At the r2SCAN meta-GGA level, Ti₃NiPt₂ (Cmmm, #65) shows a 11 component of the elastic stiffness tensor in Voigt notation of 249 GPa, a 12 component of the elastic stiffness tensor in Voigt notation of 164 GPa, a 13 component of the elastic stiffness tensor in Voigt notation of 155 GPa, a 22 component of the elastic stiffness tensor in Voigt notation of 247 GPa, a 23 component of the elastic stiffness tensor in Voigt notation of 152 GPa and a 33 component of the elastic stiffness tensor in Voigt notation of 309 GPa.